hexagonal Sc3Pt2Ga3 [P-62m, no. 189], (10-10) surface plane, 18.3-Å-thick slab
functional: mTASK
electronic DOS in a window of about ±0.2 eV centered on the Fermi energy: 0.463 states/eV per atom

tetragonal IrCuZnGa [I-4m2, no. 119], (100) surface plane, 5.7-Å-thick slab
functional: r2SCAN+SOC
remark: doubtful
electronic DOS in a window of about ±0.2 eV centered on the Fermi energy: 0.370 states/eV per atom

YPdBC [P4/nmm], (100) surface, 9.3 Å film
functional: HSE
electronic DOS in a window of about ±0.2 eV centered on the Fermi energy: 0.170 states/eV per atom

Ta4Nb4Mo, (110) surface slab, ~14 Å thick, indexed on the ordered crystal's axes, outermost Nb replaced by Ti
functional: GGA-PBEsol
electronic DOS in a window of about ±0.2 eV centered on the Fermi energy: 1.467 states/eV per atom
spin polarisation of the electronic states near the Fermi level: 4.46 %
largest local spin magnetic moment μ_spin: 0.660 Bohr magnetons

tetragonal BaIr2Sn2 [P4/nmm, no. 129], (100) surface plane, 9.1-Å-thick slab
functional: r2SCAN+D3(BJ)-ATM
electronic DOS in a window of about ±0.2 eV centered on the Fermi energy: 0.570 states/eV per atom

orthorhombic Ba2Ag [Pnma, no. 62], (010) surface plane, 9.5-Å-thick slab
functional: GGA-PBEsol
electronic DOS in a window of about ±0.2 eV centered on the Fermi energy: 1.253 states/eV per atom

tetragonal NbW3Mo2 [P4/mmm, no. 123]
functional: HSE
electronic DOS in a window of about ±0.2 eV centered on the Fermi energy: 0.379 states/eV per atom

orthorhombic Zr6N2O [Pnnm, no. 58], (001) surface plane, 14.6-Å-thick slab
functional: GGA-PBEsol
electronic DOS in a window of about ±0.2 eV centered on the Fermi energy: 0.651 states/eV per atom

orthorhombic Sr2Au2Al [Fdd2, no. 43]
functional: LDA
electronic DOS in a window of about ±0.2 eV centered on the Fermi energy: 0.630 states/eV per atom

tetragonal SrCuGaSi2 [I-4m2, no. 119], (100) surface plane, 8.5-Å-thick slab
functional: r2SCAN+SOC
electronic DOS in a window of about ±0.2 eV centered on the Fermi energy: 0.420 states/eV per atom

NbRh5, (100) surface slab, ~8 Å thick, outermost Nb replaced by Ta
functional: GGA-PBEsol
electronic DOS in a window of about ±0.2 eV centered on the Fermi energy: 1.350 states/eV per atom

tetragonal MgSc2Ir [P4/mmm, no. 123], (110) surface plane, 8.8-Å-thick slab
functional: r2SCAN+SOC
electronic DOS in a window of about ±0.2 eV centered on the Fermi energy: 0.696 states/eV per atom